{"formula": "spinel Ni₂GeO₄", "case": "Pb atom occupying a Ge lattice site, on 1 of 4 sublattice sites", "xc": "PBEsol", "net spin magnetization integrated over the cell [μB]": 15.91, "largest atomic spin magnetic moment [μB]": 1.539}
{"formula": "rhombohedral MgCdSeTe(112̄0) surface", "sg": "No. 160", "case": "11.0 Å thick film", "xc": "HISS+SOC", "remark": "doubtful: it includes the strain energy of another functional's geometry", "E_surf [J m-2]": 0.33}
{"formula": "orthorhombic MoReSe₄", "sg": "No. 59", "case": "2D form, number of layers: 2", "xc": "HSE06+D3(BJ)", "calculated Eg [eV]": 0.00}
{"formula": "orthorhombic HfTiMo₂N₂", "sg": "No. 74", "xc": "AM05", "N(E) within ~0.4 eV of EF [states/eV per atom]": 0.497}
{"formula": "Ti₂W₃", "case": "slab cut parallel to the (0001) plane, ~9 Å thick ({111} of the parent cubic lattice), outermost Ti replaced by Ta", "xc": "LDA", "WF [eV]": 3.93}
{"formula": "tetragonal YRh₂Zn₂(100) surface", "sg": "No. 127", "case": "18.0 Å thick film", "xc": "r2SCAN-L", "WF [eV]": 4.32}
{"formula": "monoclinic Zr₂B", "sg": "No. 12", "xc": "HSE06", "formation energy [eV per atom]": -0.51}
{"formula": "tetragonal RbO₈", "sg": "No. 123", "case": "neutral Rb self-interstitial, cell size N_atoms = 36", "xc": "TM", "N(E) within ~0.4 eV of EF [states/eV per atom]": 0.441}
{"formula": "tetragonal Sc₅Ir₄Ga", "sg": "No. 123", "case": "neutral Ga antisite on the Ir site (site 1 of 2), 40-atom supercell, referenced to the pure elements", "xc": "HSE06", "remark": "doubtful: it includes the strain energy of another functional's geometry", "formation energy [eV]": 1.30}
{"formula": "trigonal Y₃AsS₂(112̄0) surface", "sg": "No. 164", "case": "5.9 Å thick film", "xc": "PBEsol", "WF [eV]": 3.06}
{"formula": "cubic K₄Ta₃BiO₁₂", "sg": "No. 229", "xc": "r2SCAN", "a [Å]": 8.057}
{"formula": "tetragonal Ba₂Zn₄InGe₃", "sg": "No. 115", "case": "neutral vacant Zn site (site 1 of 3), cell size N_atoms = 30", "xc": "HSE06", "N(E) within ~0.4 eV of EF [states/eV per atom]": 0.282}
{"formula": "rhombohedral Pd₃Tl₂S₂", "sg": "No. 166", "xc": "r2SCAN", "a [Å]": 5.883, "c lattice constant [Å]": 14.17}
{"formula": "orthorhombic V₄NiGa(100) surface", "sg": "No. 65", "case": "7.8 Å thick film", "xc": "r2SCAN+rVV10", "N(E) within ~0.2 eV of EF [states/eV per atom]": 0.970}
{"formula": "monoclinic HPbSeBr", "sg": "No. 12", "case": "I atom occupying a Br lattice site, on 1 of 6 sublattice sites", "xc": "DD-RSH-CAM", "calculated largest energy gap near the Fermi level [eV]": 2.748, "calculated HOMO-LUMO gap [eV]": 2.748}
{"formula": "orthorhombic MnAlGe(100) surface", "sg": "No. 62", "case": "12.4 Å thick film", "xc": "mBEEF", "largest atomic spin magnetic moment [μB]": 3.840}
{"formula": "monoclinic CaPt₃P", "sg": "No. 6", "case": "neutral Pt antisite on the Ca site, 30-atom supercell, referenced to the pure elements", "xc": "r2SCAN+SOC", "remark": "doubtful: it includes the strain energy of another functional's geometry", "formation energy [eV]": 3.65}
{"formula": "Sc2IrO6", "sg": "P42/mnm", "case": "(001) surface, 4.7 Å film", "xc": "r2SCAN", "E_surf [J m-2]": 1.72}
{"formula": "rhombohedral Fe₂Ni₅", "sg": "No. 166", "xc": "EAM (force field)", "C44 [GPa]": 55.99, "Poisson's ratio (Voigt–Reuss–Hill average)": 0.318, "longitudinal wave velocity of the polycrystalline aggregate [km/s]": 5.326, "polycrystalline transverse sound velocity [km/s]": 2.750, "Debye temperature derived from elastic moduli [K]": 411.2}
{"formula": "orthorhombic InPbClI₂", "sg": "No. 63", "xc": "SOGGA", "hole conductivity effective mass (directional harmonic mean) [m₀]": 0.605}
{"formula": "hexagonal FePt₃", "sg": "No. 194", "case": "neutral H interstitial, Pt-rich limit, 24-atom supercell", "xc": "HSE06", "remark": "doubtful: it includes the strain energy of another functional's geometry", "formation energy [eV]": 0.51}
{"formula": "YZn4Ga2", "sg": "Cmmm", "case": "(110) surface, 7.7 Å film", "xc": "LDA", "WF [eV]": 4.32}
{"formula": "trigonal BiGaTeO₆", "sg": "No. 149", "case": "Ge atom occupying a Ga lattice site, on 1 of 6 sublattice sites", "xc": "r2SCAN+D3(BJ)", "ΔE_sub [eV]": 2.40}
{"formula": "tetragonal Mg₃AuAg₂(110) surface", "sg": "No. 123", "case": "9.3 Å thick film", "xc": "LDA", "remark": "doubtful: it includes the strain energy of another functional's geometry", "E_surf [J m-2]": 1.19}